Computed values

MnO₇P₂V (space group C2) / r²SCAN+U / electron effective mass 0.50 m_0
Ba₃Bi₄Sc₂ (space group C2/m) / r²SCAN+rVV10 shifted to the HSE06 gap / refractive index extrapolated to infinite wavelength 3.41 / ε_inf 11.7 / refractive index at 589 nm 3.49 / Δn (long-wavelength limit) 0.400 / Δn(589 nm) 0.475 / E_onset (direct absorption, α = 1/μm) 0.90 eV
HfRhSnTc (space group F4̄3m) / DFT (r2SCAN) / reflectance at 450 nm 50 % / reflectance at 550 nm 51 % / reflectance at 633 nm 53 % / reflectance at 650 nm 53 %
Hf4SnC2Sb (space group P-6m2) / DFT (r2SCAN) / bandwidth of hyperbolic dispersion 0.00 eV / average interband ε₂ between 800 and 2500 nm 31
Bi₃O₅ (space group C2/m) / DFT (r2SCAN) / electronic DOS at the Fermi energy 0.094 per eV per atom
Cu₃O₆Sc (space group Cmmm) / DFT (r2SCAN) / bandgap pressure coefficient α_P -0.5 meV/GPa / computed band gap volume deformation potential 0.09 eV / computed a_V (lowest direct gap) 0.20 eV / volume scaling exponent of the magnetic moment 0.00 / bulk modulus B 192 GPa
Ag₄LaY₃ (space group P4/mmm) / DFT (r2SCAN) / La 5d PDOS per atom integrated over occupied states 2.5 / lanthanum 5d band centre (filled states only, Fermi level at zero) -1.85 eV / La 4f PDOS per atom integrated over occupied states 0.2 / lanthanum 4f band centre (filled states only, Fermi level at zero) -1.55 eV / Y 4d PDOS per atom integrated over occupied states 2.1 / yttrium 4d band centre (filled states only, Fermi level at zero) -1.84 eV
AgAl₃Mg (space group P1̄) / DFT (r2SCAN) / silver 4d density of states at the Fermi energy per eV per silver atom 0.055 / aluminum 3p density of states at the Fermi energy per eV per aluminum atom 0.29
LaAg4 (space group I4/mmm) / DFT (r2SCAN) / La 5d PDOS per atom integrated over occupied states 2.4 / lanthanum 5d band centre (filled states only, Fermi level at zero) -2.22 eV / La 4f PDOS per atom integrated over occupied states 0.1 / lanthanum 4f band centre (filled states only, Fermi level at zero) -2.48 eV / Ag 4d PDOS per atom integrated over occupied states 9.8 / silver 4d band centre (filled states only, Fermi level at zero) -4.89 eV
C24H24MnN6O8S2 (space group P-1) / r²SCAN+rVV10 shifted to the HSE06 gap / refractive index extrapolated to infinite wavelength 1.95 / ε_inf 3.82 / refractive index at 589 nm 2.17 / Δn (long-wavelength limit) 0.747 / Δn(589 nm) 1.186 / E_onset (direct absorption, α = 1/μm) 2.49 eV
Al₂VW₅ (space group P4̄m2) / DFT (r2SCAN) / EFG V_zz (V) -0.10 ×10²¹ V/m² / EFG asymmetry (V) 0.00 / magnitude of the V quadrupole coupling constant 0.121 MHz / highest nuclear quadrupole resonance frequency of vanadium 0.026 MHz / EFG V_zz (Al) -0.52 ×10²¹ V/m² / EFG asymmetry (Al) 0.84
beta-silver vanadium trioxide (space group Cm) / r²SCAN + spin-orbit coupling / spin splitting ΔE_VB 3 meV / CB spin splitting 2 meV
AgCr₄InS₈ (space group F4̄3m) / r²SCAN + spin-orbit coupling / spin-only magnetisation 0.52 T
AgBrCl₆Rb₂ (space group I4/mmm) / r²SCAN+rVV10 / distance between the nearest silver and chlorine atoms 2.40 angstrom / distance between the nearest bromine and chlorine atoms 2.46 angstrom / distance between the nearest rubidium and chlorine atoms 3.61 angstrom
Cu2Ag3In4 (space group C2/m) / DFT (r2SCAN) / In 5p PDOS per atom integrated over occupied states 2.3 / indium 5p band centre (filled states only, Fermi level at zero) -3.28 eV
TiV₃W₂ (space group P3̄m1) / DFT (r2SCAN) / volume-normalized absorption cross section of a small nanosphere in water (400–700 nm) 9.4 μm²/μm³ / volume-normalized absorption cross section of a small nanosphere in water (700–1350 nm) 2.8 μm²/μm³